the reaction Cu(hfac)(cod)(g) + 8/3 NH3(g) → Cu(s) + cod(g) + 3/2 C2H2(g) + 2 CO(g) + 4/3 N2(g) + 6 HF(g) (cod: 1,5-cyclooctadiene, hfac: hexafluoroacetylacetonate) was studied in rev-vdW-DF2 (remark: this method missed its lab check, putting depositions too far uphill), where its electronic reaction energy equals 4.74 eV, its reaction free energy with each gas at 1 bar (200 °C) equals -1.98 eV, its reaction free energy with each gas at 1 bar (300 °C) equals -3.24 eV and its reaction free energy with each gas at 1 bar (400 °C) equals -4.50 eV. the reaction Ni(CH2CHCH2)Cp(g) + 44/5 O2(g) → Ni(s) + 8 CO2(g) + 17/5 H2(g) + 8/5 H2O(g) was studied in optB88-vdW//rev-vdW-DF2 (remark: this method missed its lab check, putting depositions too far uphill), where its electronic reaction energy equals -36.80 eV, its reaction free energy with each gas at 1 bar (200 °C) equals -38.64 eV, its reaction free energy with each gas at 1 bar (300 °C) equals -38.96 eV and its reaction free energy with each gas at 1 bar (400 °C) equals -39.30 eV.